Computed values

r²SCAN run on LaAgNb₂O₇ [I-4m2, tetragonal] finished: heat of formation = -2.77 eV per atom